Task: estimate the LAK on r²SCAN geometries result for an O atom (bonded to 1 Ga and 3 Zn; 2.88 Å from the defect) at interstitial H (charge -1; as H on metal; nearest metals Zn at 1.7 Å, Zn at 1.8 Å, Zn at 3.5 Å, Ga at 3.6 Å and In at 3.7 Å) in a-InGaZnO₄ at a low density of 5.24 g/cm³ (remark: such values missed their lab check; a learned potential made the glass; usually not the lowest form at this charge; includes a lasting rearrangement of the glass).
Answer: ¹⁷O C_Q 3.15 MHz